First-principles data

VMo2TaSe8 (P3m1), -1.5% uniaxial strain along [11-20] | DFT (LDA) | density of states N(E) averaged over approximately EF ± 0.4 eV: 0.334 states/eV per atom | DOS spin polarization near EF: -7.32 % | highest spin moment of any atom: 0.852 μB